Computed values

When Hf2N4NbZr (space group I-4m2, tetragonal) is calculated with DFT-HSE06, the density of states within about 0.4 eV of the Fermi level is 0.318 states/eV per atom.
We ran SevenNet-0 (machine-learned potential) on the (101) surface of Ag4Cu (space group I4/m, tetragonal) (10.0 Å thick layer) and found that its surface energy is 1.0 J/m².